Cs3InCl6 [R-3] by PET-OMAD-S (machine-learned potential) -> volume per atom 36.0 A^3/atom